{"compound": "AlBN2", "system": "(11-20) film, about 7 Å thick (on the ordered crystal's own axes), with Sc for the outermost Al", "method": "DFT (PBEsol)", "E_vac − E_CBM [eV]": 1.33}
{"compound": "dolomite-type CdMgC2O6", "space_group": "R-3, rhombohedral", "system": "lithium at the magnesium position (Li_Mg), 1 in 4", "method": "r2SCAN meta-GGA", "unit-cell edge length a [Å]": 4.794, "unit cell dimension c [Å]": 15.58, "average distance from the impurity site to the 6 nearest atoms [Å]": 2.130, "relative change in mean atomic volume [%]": 0.274}
{"compound": "Cd10SeSTe8", "space_group": "Pm, monoclinic", "method": "r2SCAN meta-GGA", "formation energy from the elements [eV per atom]": -0.58}
{"compound": "Mo2WNbS8", "space_group": "Pmm2, orthorhombic", "system": "antimony at the molybdenum position (Sb_Mo) (site 1 of 2), 1 in 4", "method": "rev-vdW-DF2", "unit-cell edge length a [Å]": 3.284, "cell parameter along the b axis [Å]": 12.25, "unit cell dimension c [Å]": 5.651, "average distance from the impurity site to the 6 nearest atoms [Å]": 2.589, "relative change in mean atomic volume [%]": 4.425}
{"compound": "AlCu2Ti", "space_group": "P4mm, tetragonal", "system": "(1 1 0) surface plane, 6.2 Å film", "method": "r2SCAN meta-GGA", "electronic DOS in a window of about ±0.2 eV centered on the Fermi energy [states/eV per atom]": 0.688}
{"compound": "Sn3GeS6Se2", "space_group": "P1", "method": "DFT (PBEsol)", "volume per atom [Å³/atom]": 27.5}
{"compound": "PtTiSi", "space_group": "I-4m2, tetragonal", "system": "neutral antisite platinum on the titanium sublattice (Pt_Ti), under -0.8% of biaxial strain in the (001) plane (on the ordered crystal's own axes), 24-atom cell, from the pure elements", "method": "DFT-LDA", "remark": "doubtful: it includes the strain energy of another functional's geometry", "E_form [eV]": 4.04}
{"compound": "NiFe3", "space_group": "Fm-3m, cubic", "system": "manganese at the nickel position (Mn_Ni), 1 in 8", "method": "DFT (PBEsol)", "substitution energy E_sub [eV]": 0.30}
{"compound": "beta-Si3N4", "space_group": "P6_3/m, hexagonal", "system": "(0001) surface plane, 7.3 Å film", "measured": "Si3N4 (amorphous): electron affinity 2.1 eV", "method": "SCAN", "E_vac − E_CBM [eV]": 3.88}
{"compound": "Nb2Ba4O9", "space_group": "P6_3/m, hexagonal", "method": "LAK", "remark": "doubtful: it includes the strain energy of another functional's geometry", "formation energy from the elements [eV per atom]": -3.22}
{"compound": "Sn2CuAuNi4", "space_group": "R-3m, rhombohedral", "system": "aluminum at the tin position (Al_Sn), 1 in 8", "method": "DFT (PBEsol)", "substitution energy E_sub [eV]": -0.79}
{"compound": "BaScO2I", "space_group": "C2/c", "system": "Te substituting for I, 1 in 6", "method": "DFT (PBEsol)", "total spin magnetic moment of the cell [μB]": 1, "maximum site-projected spin moment [μB]": 0.553}
{"compound": "GaInPAs", "space_group": "P3m1, trigonal", "system": "germanium at the indium position (Ge_In), 1 in 9", "method": "PBEsol+D3(BJ)", "calculated largest eigenvalue gap in the neighborhood of the Fermi level [eV]": 0.359, "calculated energy of the lowest unoccupied state relative to the highest occupied state [eV]": 0.000}
{"compound": "4H-SiC", "space_group": "P6_3mc, hexagonal", "system": "aluminum at the silicon position (Al_Si) (site 2 of 2), 1 in 16", "method": "DFT (PBEsol)", "unit-cell edge length a [Å]": 3.091, "unit cell dimension c [Å]": 10.16, "average distance from the impurity site to the 4 nearest atoms [Å]": 1.979, "relative change in mean atomic volume [%]": 1.008}
{"compound": "NbAs2", "space_group": "C2/m, monoclinic", "system": "(1 0 0) surface plane, 4.1 Å film", "method": "DFT (PBEsol)", "mean nearest-neighbour (NN) spacing [Å]": 2.563, "slab thickness d between the centres of the outermost atoms [Å]": 3.310, "shortest interatomic contact [Å]": 2.526}
{"compound": "GeSiO4", "space_group": "P21", "system": "(100) surface, 8.8 Å film", "method": "HSE06@PBE", "calculated energy gap [eV]": 5.96}
{"compound": "NaCl-type KI", "measured": "band gap 6.2 eV (B1 (NaCl-type))", "method": "HSE06@PBE", "calculated minimum direct energy gap [eV]": 4.739}
{"compound": "W2Mo", "space_group": "Fmmm", "system": "(001) surface, 13.4 Å film", "method": "DFT (PBEsol)", "γ_surf [J/m²]": 3.49}
{"compound": "In3Al2P5", "space_group": "Cm", "system": "neutral Al vacancy (site 1 of 2), 30-atom cell, from the pure elements", "method": "DFT (PBE)", "E_form [eV]": 4.75}
{"compound": "Zr4CN3", "space_group": "C2/m", "method": "DFT (PBEsol)", "electronic DOS in a window of about ±0.4 eV centered on the Fermi energy [states/eV per atom]": 0.282}
{"compound": "moncheite (PtTe2)", "system": "(10-10) surface plane, 10.5 Å film", "method": "r2SCAN+SOC", "remark": "doubtful: it includes the strain energy of another functional's geometry", "γ_surf [J/m²]": 0.50}
{"compound": "Ta4Cu3PtAl8", "space_group": "Immm", "method": "EAM (force field)", "remark": "doubtful: it relaxed to a cell whose proportions differ from the given one's by over 8%", "maximum phonon frequency at Γ (simulation cell) [cm-1]": 329.3}
{"compound": "In3P2Sb", "space_group": "P3m1", "system": "Ge substituting for Sb, under +2% of biaxial strain in the (0001) plane ({111} on the underlying cubic axes), 1 in 4", "method": "DFT (PBEsol)", "remark": "doubtful", "substitution energy E_sub [eV]": 0.55}
{"compound": "GaAl3O6", "space_group": "R3", "system": "neutral Ga-on-Al antisite (site 2 of 3), 40-atom cell, from the pure elements", "method": "DFT (PBEsol)", "E_form [eV]": 3.05}
{"compound": "SiGe", "space_group": "C2/c, monoclinic", "system": "neutral vacant germanium site (Va_Ge), 32-atom cell", "method": "DFT (PBEsol)", "electronic DOS in a window of about ±0.4 eV centered on the Fermi energy [states/eV per atom]": 0.217}
{"compound": "AlIn4P4As", "space_group": "Cm, monoclinic", "method": "DFT (PBEsol)", "formation energy from the elements [eV per atom]": -0.26}
{"compound": "AlAg", "space_group": "R-3m, rhombohedral", "system": "(11-20) surface plane, 7.4 Å film", "method": "optB88-vdW", "remark": "doubtful: it includes the strain energy of another functional's geometry", "γ_surf [J/m²]": 0.89}
{"compound": "Sc2InBN4", "space_group": "Cm, monoclinic", "system": "(0 1 0) surface plane, 5.2 Å film", "method": "DFT (PBE)", "remark": "doubtful: the cells may differ in a second way, such as a distortion that only some of them made, so their differences needn't come from the stated change", "VBM depth below vacuum [eV]": 3.91}
{"compound": "alpha-GeSe", "system": "freestanding sheet, 4 layers", "method": "rVV10", "electron effective mass [m₀]": 0.17}
{"compound": "tetragonal WSi2", "space_group": "I4/mmm", "system": "(110) surface, 20.4 Å film", "method": "DFT (PBE)", "electronic DOS in a window of about ±0.2 eV centered on the Fermi energy [states/eV per atom]": 0.330}
{"compound": "GaBP2", "space_group": "P-4m2, tetragonal", "method": "r2SCAN meta-GGA", "remark": "doubtful: it includes the strain energy of another functional's geometry", "energy relative to the composition-weighted average of GaP and BP in their F-43m forms [meV atom⁻¹]": 237.6}
{"compound": "L11 CuNi", "method": "DFT (PBE)", "unit-cell edge length a [Å]": 2.515, "unit cell dimension c [Å]": 12.41, "volumetric mass density [g/cc]": 8.956, "mean nearest-neighbour (NN) spacing [Å]": 2.515, "shortest interatomic contact [Å]": 2.515}